Calculated properties

compound & system & method & remark & Al(film)–Co(electrode) contacts per unit interface area [per nm²] & d_min(Al_film–Co_electrode) [Å] & mean interfacial bond length between film Al and electrode Co [Å] & Sc(film)–Co(electrode) contacts per unit interface area [per nm²] & d_min(Sc_film–Co_electrode) [Å] & mean interfacial bond length between film Sc and electrode Co [Å] \\
\hline
short-circuited Co/wz-Al0.67Sc0.33N/Co heterostructure with all layers (0001)-oriented & 8 cation planes thick, ordered alloy with zigzag chains of the rarer cation, hcp Co strained to fit the film, abrupt single-domain model, at the interface that the polarization points toward & r2SCAN+rVV10 & not checked against measurements; an electrode reconstructed & 12.1 & 2.57 & 2.70 & 14.5 & 2.60 & 3.09 \\